DFT results

α-cristobalite SiO₂(101) surface with 4.9 single silanol groups per nm², band of the bend of OH bonded to Si (mixed with the Si-O stretch of OH bonded to Si; motion of the slab's own bonds; the higher in wavenumber of 2 such; 4 modes per cell), slab model with a cell area of 1.6 nm²; PBEsol (remark: such values missed their lab check in r2SCAN+rVV10); harmonic wavenumber (intensity-weighted mean): 993 cm-1